First-principles data

r2SCAN+U run on orthorhombic LuFeO₃ [Pnma, #62], (001) facet finished: surface energy = 1.55 J/m²
r²SCAN run on rhombohedral NaPa₃P₄ [R-3m, #166], (0001) facet finished: surface energy = 0.55 J/m²
r2SCAN+rVV10 run on hexagonal Tl₃PO₄ [P6₃, #173], (25-70) facet finished: surface energy = 0.31 J/m²
r²SCAN run on orthorhombic GeO₂ [Pbcn, #60], (011) facet finished: surface energy = 1.40 J/m²